Simulation summary

ZrHfSr2O6 in #14 | HSE06@PBE | calculated min. direct gap: 5.827 eV
Na2NbNO6 in R32, at 2.5 GPa | PBE | calculated min. direct gap: 1.987 eV
BiInPd2 in #31 | PET-OMAD-S (machine-learned potential) | lowest optical phonon frequency at Γ (imaginary shown as negative): 61.79 cm^-1
GaAuS3 in #9 | PET-MAD-S 1.6 (machine-learned potential) | volume: 20.8 Å3/atom
PtWS4 in #187, biaxially strained by -1% in the (0001) plane | PBE+D3(BJ) | ε⊥ (normal to the (0001) plane): 0.667 %
MgMnTe2 in P-3m1 | PBEsol (remark: not the ground state) | formation energy: -0.38 eV/atom
zincblende SiGe in #216 | PBE | energy relative to wurtzite: -13.33 meV atom⁻¹
Ni4Pt2FeCo in #47, (001) in-plane biaxial strain of +1.6%, no out-of-plane cell relaxation | PBE | density of states within about 0.2 eV of the Fermi energy: 1.199 states/eV per atom | spin polarization around the Fermi energy: -68.05 % | maximum local spin moment: 2.959 Bohr magnetons
YSc4N5 in #166 | PET-MAD-S 1.6 (machine-learned potential) | volume: 11.9 Å3/atom
rocksalt yttrium mononitride | PBEsol (remark: without LO-TO splitting) | top zone-centre optical mode: 186 cm^-1
NbTa2N3 in #189, under 8 GPa | PBEsol | volume: 10.9 Å3/atom
NbWMo in P3m1 | PBE | volume: 16.5 Å3/atom
Ru2LaNaO6 in #38, (001) in-plane biaxial strain of +3%, no out-of-plane cell relaxation | PBE | density of states within about 0.2 eV of the Fermi energy: 0.549 states/eV per atom | spin polarization around the Fermi energy: 0.42 % | maximum local spin moment: 0.488 Bohr magnetons | strain-induced change in total energy: 24.64 meV atom⁻¹ | mean in-plane normal stress in the tension-positive convention: 10.69 GPa
lead monoxide (PbO), atomically thin sheet | HSE06 | ionization energy: 5.14 eV
Zn3S2Se in #156 | PBEsol | harmonic average of the effective mass of holes over crystal directions: 0.306 mₑ
Pd3Ti2 in #63 | TPSS (remark: doubtful: it includes the strain energy of another functional's geometry) | formation energy: -0.59 eV/atom